DFT results

Cs2SiH6 (space group Fm-3m) by hybrid DFT (HSE06) => calculated band gap 3.41 eV
Si2S5 (space group C2/c) by r²SCAN+rVV10 => calculated band gap 2.52 eV